Simulation summary

crystal, symmetry, case, functional, remark, magnetic moment of In at the site nearest the fault plane [μB], magnetic moment of In far from the fault [μB]
Ti, P63/mmc, In on Ti's site at the top of the slip by 1/3[-12-10] on (10-10), r2SCAN meta-GGA, this method probably overstates the magnetism, 0.02, 0.00